r2SCAN+rVV10 predicts that Th3Pt3Sb4 in I-43d, #220 (gap: HSE06, wavelength: 589, thickness: 500) has a theoretical Kane energy at the minimum direct band gap of 0.01 eV. r2SCAN+rVV10 gives Y2SiIBr in P3m1, #156 (gap: HSE06, wavelength: 1310, thickness: 500) a theoretical Kane energy at the minimum direct band gap of 1.42 eV. r2SCAN+rVV10 gives trigonal Mg3Bi2 a cell volume per atom of 27.6 Å³ per atom. DFT-PBE predicts that YMgGa in P-62m, #189 has a formation enthalpy of -0.52 eV atom⁻¹. a learned potential, which relaxed it where DFT didn't predicts that LiFePt2O6 in P2_1/m, #11 has a MLIP equilibrium volume V_0 of 11.44 Å³ per atom, a ML-potential formation energy at its own relaxed geometry of -1.063 eV atom⁻¹ and an energy above the convex hull after relaxation with a machine-learned potential alone of 115 meV atom⁻¹. DFT-r2SCAN predicts that LuScO3 in Pnma, #62 has a cell volume per atom of 11.9 Å³ per atom. DFT-r2SCAN gives UB in Cmcm, #63 a maximum local magnetic moment of 1.38 μB, a saturation magnetisation μ_0M_s of 0.74 T, a spin polarization ratio at the Fermi energy (absolute value) of 30 % and an energy advantage of parallel spin alignment over the best alternative arrangement of 9.2 meV per magnetic atom. a learned potential, Reuss's bound at 300 K, on a structure that the potential relaxed and DFT didn't gives MnMo2O7 in R-3, #148 a Reuss bulk modulus at 300 K from a machine-learning interatomic potential of 9.3 GPa. DFT-HSE06 gives Cs2CdI2Br2 in Ama2, #40 a theoretical bandgap energy of 4.36 eV. DFT-r2SCAN gives KCoS2 in C2/c, #15 a cell volume per atom of 24.1 Å³ per atom. DFT-PBE predicts that MgIn2Ga in P4/nmm, #129 has a G-modulus of 7 GPa and a Young's modulus of elasticity of 19 GPa. DFT-HSE06 gives EuRhCuP2 in P4/nmm, #129 a theoretical bandgap energy of 0.00 eV.